At the HSE06 level, the (100) surface of orthorhombic SrIn5 (Cmmm) (4.7-Å-thick slab) (remark: doubtful: it includes the strain energy of another functional's geometry) shows a surface energy per unit area of 0.5 J/m2.

According to PET-OMAD-S (machine-learned potential), the (100) surface of tetragonal MgPd8 (I4/mmm) (8.3-Å-thick slab) has a surface energy per unit area of 1.9 J/m2.